When the band of the antisymmetric deformation of CH3 bonded to C (12 modes per cell) at the reacting site after the step O-H* + Mo(NtBu)2(NMe2)2 → O-Mo(NtBu)2(NMe2)* + HNMe2 on (101) surface of α-cristobalite SiO2 with 4.9 Q³ silanols/nm² (1.6 nm² cell) is calculated with rev-vdW-DF2 (remark: such values missed their lab check in r2SCAN+rVV10; the product may have lower forms), the mean harmonic wavenumber weighted by IR intensity is 1441 cm-1. We ran rev-vdW-DF2 on the band of the antisymmetric Al-F stretch of F bonded to two Al (mixed with the motion of the slab's own bonds; skeletal bend at Al bonded to three F and three O; the lower in wavenumber of 2 such; 8 modes per cell) on fluorinated α-Al2O3(0001), with 15.3 bridging F per nm² (1.4 nm² cell) (remark: such values missed their lab check in r2SCAN+rVV10; less sure, as it couples to atoms that were held) and found that its mean harmonic wavenumber weighted by IR intensity is 490 cm-1. We ran r²SCAN on a complex of a sulfur atom occupying a nitrogen lattice site and hydrogen at an interstitial site in wurtzite GaN (P6_3mc, No. 186) (charge 0, Cs symmetry, local vibrational mode: the highest of 3, mainly a stretch of Ga-H) and found that its harmonic wavenumber is 1884 cm-1 and its harmonic vibrational frequency of the deuterated defect (H → D) is 1344 cm-1. We ran r2SCAN+rVV10 on the band of the symmetric N-H stretch of hydrogen-bonded NH2 bonded to Si (one mode per cell) at the reacting site after the step N-H* + MoCl5 → N-MoCl4* + HCl on β-Si3N4(0001) functionalized with NH2 at 6.0/nm² and NH at 6.0/nm² (1.5 nm² cell) (remark: such values missed their lab check in r2SCAN+rVV10; the product may have lower forms) and found that its harmonic wavenumber is 3469 cm-1 and its harmonic wavenumber with deuterium substituted for hydrogen is 2510 cm-1.